{"compound": "Mg2SiO4 (magnesium orthosilicate)", "space_group": "Pbam, #55", "method": "DFT-r2SCAN", "calculated direct band gap [eV]": 5.51, "experiment": "Mg2SiO4 (forsterite, Pnma): band gap 8.7 eV (300 K, normal-incidence specular reflectance)"}
{"compound": "Fe2SiO4", "space_group": "I-42d", "method": "DFT-HSE06", "calculated direct band gap [eV]": 2.81}
{"compound": "Ca3LaAlAs4", "space_group": "Cc", "method": "DFT-r2SCAN", "calculated direct band gap [eV]": 1.07}
{"compound": "SrZn2MoN4", "space_group": "I-42m", "method": "DFT-r2SCAN", "calculated direct band gap [eV]": 1.78}
{"compound": "KNbMoO6", "space_group": "P4bm, #100", "method": "DFT-HSE06", "calculated direct band gap [eV]": 1.71}
{"compound": "Ba6Ni3Sc2IrO18", "space_group": "R-3m, #166", "method": "DFT-HSE06", "calculated direct band gap [eV]": 1.95, "calculated density [g/cc]": 6.66, "signed distance to the hull of all other phases (positive above) [meV/atom]": -4}
{"compound": "ClO2F (chloryl fluoride)", "space_group": "P2_12_12_1, #19", "method": "DFT-HSE06", "calculated direct band gap [eV]": 5.44}
{"compound": "Cu3ZnO4", "space_group": "P-4m2, #115", "method": "DFT-r2SCAN", "calculated direct band gap [eV]": 0.46}
{"compound": "Mg2Zn2SiN4", "space_group": "Pbca, #61", "method": "DFT-r2SCAN", "calculated direct band gap [eV]": 1.52}
{"compound": "NaTi(HF2)F4", "space_group": "P-1, #2", "method": "DFT-HSE06", "calculated direct band gap [eV]": 6.67}
{"compound": "Ni3SnO5", "space_group": "P3, #143", "method": "r²SCAN+U+rVV10", "calculated direct band gap [eV]": 2.27}
{"compound": "CdTeO2F2", "space_group": "I4_1md, #109", "method": "r²SCANh", "calculated direct band gap [eV]": 4.74, "calculated band gap with SOC [eV]": 4.70, "calculated density [g/cc]": 5.50, "signed distance to the hull of all other phases (positive above) [meV/atom]": 119}
{"compound": "BaCdAlF7", "space_group": "P2_1/c, #14", "method": "DFT-r2SCAN", "calculated direct band gap [eV]": 5.96}
{"compound": "wurtzite-derived Mg2SbN3", "space_group": "Cmc2_1, #36", "method": "DFT-HSE06", "calculated direct band gap [eV]": 2.73}
{"compound": "YZrAsS5", "space_group": "P1, #1", "system": "no spin", "method": "r²SCAN+rVV10", "calculated direct band gap [eV]": 1.75}
{"compound": "PtTiF7", "space_group": "P1, #1", "method": "r²SCAN+rVV10", "calculated direct band gap [eV]": 1.70}